Mg3O7Zn4 in Cm, no. 8, Cm-ordered, unlike-pair fraction 43% by PBEsol -> energy relative to the Cm order with 48% unlike pairs 0.925 meV/atom